Computed values

We ran r2SCAN meta-GGA on nickel bismuthide in Cmcm, No. 63 and found that its bulk modulus B0 is 97 GPa. When BaSrPt2O6 in P21/m, No. 11 is calculated with r2SCAN meta-GGA, the bulk modulus B0 is 81 GPa. When BaRh3O6 in Cmcm, No. 63 is calculated with r2SCAN meta-GGA, the bulk modulus B0 is 105 GPa. When SrBi2O2F4 in I4/mmm, No. 139 is calculated with r2SCAN+rVV10, the bulk modulus B0 is 110 GPa. When Ti6AlGe in P-6m2 is calculated with r2SCAN meta-GGA, the bulk modulus B0 is 128 GPa. We ran r2SCAN meta-GGA on AuCu3-type YIn3 in Pm-3m, No. 221 and found that its bulk modulus B0 is 61 GPa. When Ni2Pd4GaSi5 in P21, No. 4 is calculated with r2SCAN meta-GGA, the bulk modulus B0 is 164 GPa. We ran r2SCAN+rVV10 on K5Na13Ba9O18 in P31m and found that its bulk modulus B0 is 51 GPa. When Sc2AlSb3O12 in P21/c, No. 14 is calculated with r2SCAN+rVV10, the bulk modulus B0 is 204 GPa. We ran r2SCAN meta-GGA on Gd8Hf8O27 in P-4m2, No. 115 and found that its bulk modulus B0 is 167 GPa. We ran r2SCAN meta-GGA on Hf6Zr2N in Fm-3m, No. 225 and found that its bulk modulus B0 is 116 GPa. When Cu11ZnGa4 in Cm, No. 8 is calculated with r2SCAN meta-GGA, the bulk modulus B0 is 144 GPa. We ran r2SCAN+U+rVV10 on MoSiO5 in P212121, No. 19 and found that its bulk modulus B0 is 56 GPa. When Ba6Y6RhPd24Zn8 in Pm-3m, No. 221 is calculated with r2SCAN meta-GGA, the bulk modulus B0 is 82 GPa. When double perovskite NaLa2TaO6 is calculated with r2SCAN meta-GGA, the bulk modulus B0 is 109 GPa. When rubidium dititanate in C2/m, No. 12 is calculated with r2SCAN meta-GGA, the bulk modulus B0 is 66 GPa. When KSrRh4As4 in Cmmm is calculated with r2SCAN meta-GGA, the bulk modulus B0 is 70 GPa. We ran r2SCAN+rVV10 on ReTe3 in Im-3, No. 204 and found that its bulk modulus B0 is 88 GPa. We ran r2SCAN meta-GGA on Sc4O3N2 in Cmcm, No. 63 and found that its bulk modulus B0 is 189 GPa. When Cs2PdSi5Se4S8 in I4/mcm, No. 140 is calculated with r2SCAN meta-GGA, the bulk modulus B0 is 12 GPa. When Gd7Cu16TaO32 in C2, No. 5 is calculated with r2SCAN+U, the bulk modulus B0 is 174 GPa. When Sr12GeAs3N4 in Pm, No. 6 is calculated with r2SCAN meta-GGA, the bulk modulus B0 is 49 GPa. We ran r2SCAN meta-GGA on Cu3Ta4O12 in Im-3, No. 204 and found that its bulk modulus B0 is 225 GPa. When Pd2Te7 in R-3, No. 148 is calculated with r2SCAN+rVV10, the bulk modulus B0 is 64 GPa.